Calculated properties

At the DFT-PBEsol level, Hf3NbCN3 in #221 shows a V/N of 11.3 Å^3/atom.
At the Stillinger-Weber (force field) level, CdZn4S3Te2 in #160 (-0.75% equibiaxial strain in (11-20)) shows a V/N of 24.0 Å^3/atom.
At the DFT-PBEsol level, LaSi2NbO8 in #119 shows a V/N of 11.8 Å^3/atom.
At the DFT-r2SCAN level, SnSiS4 in #82 shows a V/N of 25.4 Å^3/atom.
At the DFT-PBEsol level, Rb4HgSb2 (rubidium mercury antimonide) in #166 shows a V/N of 47.9 Å^3/atom.
At the DFT-r2SCAN level, FeCoAl2 in Fm-3m shows a V/N of 11.3 Å^3/atom.
At the DFT-HSE06 level, intermetallic Ti6HfNb2In3 in #65 shows a V/N of 18.7 Å^3/atom.
According to LAK, MgCdTe2 (magnesium cadmium telluride) in #115 has a V/N of 36.1 Å^3/atom.